First-principles data

[rev-vdW-DF2] AlI3 adsorbed on Al/Ni-terminated NiAl(110) precovered with 7.5 Cl per nm², 0.94 nm² cell (remark: it may split as it lands): shortest I–Ni bond length between adsorbate and surface = 2.75 Å, shortest I–Al bond length between adsorbate and surface = 3.25 Å, maximum Al-I bond length within the adsorbate = 2.67 Å